Calculated properties

Be3Ta on a HfO2 substrate by r2SCAN (remark: a learned potential made the glass) => work function of the separated electrode 4.09 eV, unrelaxed W_sep 3.33 J/m2
AlNb on a ZrO2 substrate by r2SCAN (remark: a learned potential made the glass) => work function of the separated electrode 4.12 eV, unrelaxed W_sep 2.41 J/m2
CoCr on a HfSiO4 substrate by r2SCAN (remark: a learned potential made the glass) => work function of the separated electrode 4.07 eV, unrelaxed W_sep 1.43 J/m2
SnTa on a ZrO2 substrate by r2SCAN (remark: a learned potential made the glass) => work function of the separated electrode 4.36 eV, unrelaxed W_sep 0.571 J/m2
HfTi on a HfSiO4 substrate by r2SCAN (remark: a learned potential made the glass) => work function of the separated electrode 3.45 eV, unrelaxed W_sep 3.36 J/m2
CaSc on an Al2O3 substrate by r2SCAN (remark: a learned potential made the glass) => work function of the separated electrode 2.83 eV, unrelaxed W_sep 3.39 J/m2
CoCr on a ZrO2 substrate by r2SCAN (remark: a learned potential made the glass) => work function of the separated electrode 4.16 eV, unrelaxed W_sep 2.49 J/m2
Hf3Sc on amorphous Al2O3 by r2SCAN (remark: a learned potential made the glass) => work function of the separated electrode 3.22 eV, unrelaxed W_sep 4.50 J/m2
PbZr on amorphous Al2O3 by r2SCAN (remark: a learned potential made the glass) => work function of the separated electrode 3.96 eV, unrelaxed W_sep 0.682 J/m2
AlW on amorphous ZrO2 by r2SCAN (remark: a learned potential made the glass) => work function of the separated electrode 4.17 eV, unrelaxed W_sep 2.29 J/m2
La3Ti on an Al2O3 substrate by r2SCAN (remark: a learned potential made the glass) => work function of the separated electrode 2.69 eV
CuMo on amorphous Al2O3 by r2SCAN (remark: a learned potential made the glass) => work function of the separated electrode 4.10 eV, unrelaxed W_sep 1.51 J/m2
MoW on amorphous HfO2 by r2SCAN (remark: a learned potential made the glass) => work function of the separated electrode 4.12 eV, unrelaxed W_sep 2.67 J/m2
Lu3Re on amorphous HfO2 by r2SCAN (remark: a learned potential made the glass) => work function of the separated electrode 3.09 eV, unrelaxed W_sep 3.78 J/m2
Ca3W on a HfSiO4 substrate by r2SCAN (remark: a learned potential made the glass) => work function of the separated electrode 2.71 eV
Sb3Al on an Al2O3 substrate by r2SCAN (remark: a learned potential made the glass) => work function of the separated electrode 4.35 eV, unrelaxed W_sep 0.977 J/m2
HfIn on a HfO2 substrate by r2SCAN (remark: a learned potential made the glass) => work function of the separated electrode 3.84 eV, unrelaxed W_sep 1.65 J/m2
Bi3Ru on amorphous HfO2 by r2SCAN (remark: a learned potential made the glass) => work function of the separated electrode 4.04 eV, unrelaxed W_sep 0.174 J/m2
Mo3Ru on a HfO2 substrate by r2SCAN (remark: a learned potential made the glass) => work function of the separated electrode 4.10 eV, unrelaxed W_sep 2.63 J/m2
Sb3Sc on a HfO2 substrate by r2SCAN (remark: a learned potential made the glass) => work function of the separated electrode 3.35 eV, unrelaxed W_sep 1.76 J/m2
NbNi on a ZrO2 substrate by r2SCAN (remark: a learned potential made the glass) => work function of the separated electrode 3.97 eV, unrelaxed W_sep 3.01 J/m2
Al3Ga on amorphous Al2O3 by r2SCAN (remark: a learned potential made the glass) => work function of the separated electrode 4.18 eV, unrelaxed W_sep 1.58 J/m2
LuW on amorphous HfO2 by r2SCAN (remark: a learned potential made the glass) => work function of the separated electrode 3.04 eV, unrelaxed W_sep 3.55 J/m2
AlBe on amorphous HfO2 by r2SCAN (remark: a learned potential made the glass) => work function of the separated electrode 4.11 eV, unrelaxed W_sep 2.79 J/m2